At the r2SCAN+rVV10 level, Ag1 Al5 S8 [R-3m, no. 166] shows a volume of 18.4 Å³/atom.

According to r2SCAN, Ba3 Bi1 Ge3 K1 O14 Zn2 [P2₁, no. 4] has a volume of 16.8 Å³/atom.

According to r2SCAN, Fe1 Mn2 O5 [Cmcm, no. 63] has a volume of 10.8 Å³/atom.

At the r2SCAN level, MgVPt6 [Fm-3m] shows a volume of 14.9 Å³/atom.

According to r2SCAN, Ga1 Re1 W2 [P4/nmm, no. 129] has a volume of 15.1 Å³/atom.

According to r2SCAN+rVV10, As2 K2 Mg1 Zn1 [Ibam, no. 72] has a volume of 24.9 Å³/atom.

According to PBE0, Al7 Lu8 O24 Y1 [P-1, no. 2] (no spin) has a volume of 10.4 Å³/atom.

According to r2SCAN, Gd1 O48 Sb1 Sn22 [Cm, no. 8] has a volume of 12.2 Å³/atom.

According to r2SCAN+rVV10, MgRhSb [Pnma] has a volume of 18.7 Å³/atom.

At the r2SCAN level, Co1 Ge8 Mo3 [C2/m, no. 12] shows a volume of 14.9 Å³/atom.

According to r2SCAN+rVV10, Cl2 F4 Sr3 [P4/nmm, no. 129] has a volume of 18.3 Å³/atom.

At the r2SCAN+rVV10 level, Bi2 Se4 Sr1 [Pnma, no. 62] shows a volume of 29.6 Å³/atom.

According to HSEsol, Ba12 Pd1 S28 Zn11 Zr2 [Cm, no. 8] has a volume of 24.1 Å³/atom.

At the r2SCAN level, Co8 Cu1 Ga6 Li1 Ni8 O32 [P-4m2, no. 115] shows a volume of 9.5 Å³/atom.

At the r2SCAN level, Bi1 Cu4 Na2 O8 [Ibam, no. 72] shows a volume of 12.2 Å³/atom.

At the HSE06+D3 level, As1 Cl1 Ge1 S3 [C2/m, no. 12] shows a volume of 26.2 Å³/atom.

At the r2SCAN level, Al1 Au4 S2 [P-3, no. 147] shows a volume of 17.8 Å³/atom.

At the r2SCAN level, Al2 Mg2 Ni3 [I4/mmm, no. 139] shows a volume of 13.8 Å³/atom.

According to r2SCAN, Al2 N4 Ti1 Zn1 [Pc, no. 7] has a volume of 11.2 Å³/atom.

According to r2SCAN, Al1 Cs1 O10 Th2 Ti2 [P2₁/c, no. 14] has a volume of 13.8 Å³/atom.

At the r2SCAN level, Ca2 Mo1 O8 Te1 [P2, no. 3] shows a volume of 12.9 Å³/atom.

At the r2SCAN level, Ca1 N36 Na9 Zr24 [P-1, no. 2] shows a volume of 13.3 Å³/atom.

According to r2SCAN, TiMoC2 [R3m] has a volume of 10.3 Å³/atom.

According to r2SCAN, Ba4 Pd1 [Cmcm, no. 63] has a volume of 52.5 Å³/atom.

At the r2SCAN level, L12 AgAu3 [Pm-3m] shows a volume of 17.4 Å³/atom.

According to r2SCAN, Fe5 H30 Mg6 Mn3 V1 [P1, no. 1] has a volume of 7.1 Å³/atom.

At the r2SCAN level, O39 S1 Sr16 W8 [P1, no. 1] shows a volume of 14.4 Å³/atom.

According to r2SCAN+D4, I1 Se3 V3 [P3m1, no. 156] has a volume of 21.8 Å³/atom.

According to r2SCAN, Nb3 Ni1 [Pm-3n, no. 223] has a volume of 16.3 Å³/atom.

At the r2SCAN level, α-ThSi2-type lanthanum digermanide shows a volume of 24.1 Å³/atom.

According to HSE06+D3, W4Sb(N2)(N3)23 [P1] (no spin) has a volume of 14.7 Å³/atom.

According to r2SCAN, Ba1 O8 Si3 Sr1 [P2₁/c, no. 14] has a volume of 15.0 Å³/atom.